Simulation summary

| Crystal | Functional | Interface energy [J/m²] |
|---|---|---|
| Rh<sub>2</sub>Si/silicon (001) stack, with interfacial In | r2SCAN meta-GGA | 0.43 |
| Nb<sub>3</sub>Ir/N-terminated diamond (111) stack | r2SCAN meta-GGA | 5.82 |
| palladium silicide/4H-SiC (0001) stack | r2SCAN meta-GGA | 1.89 |
| LaSn3 on AlAs(110) | r2SCAN meta-GGA | 0.48 |
| platinum/AlGaN<sub>2</sub> (0001) stack | r2SCAN meta-GGA | 0.25 |
| Ti<sub>2</sub>Ga<sub>3</sub>/InGaAs<sub>2</sub> (110) stack | r2SCAN meta-GGA | 0.60 |
| ScIr<sub>2</sub>/6H-SiC (0001) stack | r2SCAN meta-GGA | 0.77 |
| ruthenium/O-terminated diamond (001) stack | r2SCAN meta-GGA | 0.49 |
| VSn<sub>2</sub>/4H-SiC (000-1) stack | r2SCAN meta-GGA | 1.44 |
| lanthanum tristannide/gallium nitride (0001) stack | r2SCAN meta-GGA | 0.69 |
| bismuth/AlGaN<sub>2</sub> (0001) stack | r2SCAN meta-GGA | 1.46 |
| PtZn on β-Ga2O3(100) | r2SCAN meta-GGA | 0.69 |
| VPt<sub>3</sub>/aluminum nitride (000-1) stack | r2SCAN meta-GGA | 1.89 |
| pentamolybdenum trisilicide/silicon (111) stack, with interfacial Hf | r2SCAN meta-GGA | 0.89 |
| YGe/3C-SiC (001) stack | r2SCAN meta-GGA | 1.44 |
| NbB on Ga2AsP(001) | r2SCAN meta-GGA | 1.60 |